First-principles data

oxygen vacancy, low-density amorphous InGaZnO4, 5.53 g/cc, 168-atom cell, configuration 3
functional: DD-PBE0 + transition-state theory with r²SCAN prefactors
remark: a learned potential made the glass; not checked against measurements; corrected for the glass's own relaxation
log10 of the frequency factor D_0 for diffusion in cm²/s, charge +2, 100–400 °C: -1.5

O vacancy in amorphous Ga–Zn–O with a cation ratio Ga:Zn of 1:5, 150-atom cell, configuration 4
functional: HSE06 + transition-state theory with r²SCAN prefactors
remark: a learned potential made the glass; not checked against measurements
log10 of the frequency factor D_0 for diffusion in cm²/s, charge +2, 100–400 °C: -0.7

interstitial hydrogen in amorphous gallium zinc oxide (Ga:Zn = 1:1), 162-atom cell, configuration 5
functional: HISS + transition-state theory with r²SCAN prefactors
remark: a learned potential made the glass; the activation energy is too high, to judge by measurements
log10 of the frequency factor D_0 for diffusion in cm²/s, charge +1, 100–400 °C: -2.5

interstitial hydrogen in amorphous indium zinc oxide (In:Zn = 2:1), 168-atom cell, configuration 1
functional: HSE06 + transition-state theory with r²SCAN prefactors
remark: a learned potential made the glass; the activation energy is too high, to judge by measurements
log10 of the frequency factor D_0 for diffusion in cm²/s, charge +1, 100–400 °C: -0.9